Calculated properties

Within HISS, InGa2BAs4 (R3m) (-1.6% biaxial strain in the (0001) plane) is found to have an average volume per atom of 20.9 Å^3/atom.